Calculated properties

[rev-vdW-DF2//r2SCAN+rVV10] O-covered Ru(0001) at a coverage of 23.8 O atoms/nm², starting from the clean surface, reaction 1/2 O2(g) → O(surface), 0.76 nm² cell (remark: r2SCAN+rVV10 missed its lab check; a rebuilt layer, which a real surface needn't reach; r2SCAN+rVV10's magnetism here may be an artefact): integral reaction energy at this coverage, averaged from zero coverage = -1.74 eV, ΔE_r averaged over the coverage interval starting at 15.9 nm⁻² and ending at this coverage = -0.59 eV